Crystal	Symmetry	Theory	Remark	Electron band mass [mₑ]
KInSe2	I-42d	vdW-DF3-opt1	doubtful: it relaxed to a cell whose proportions differ from the given one's by over 8%	0.24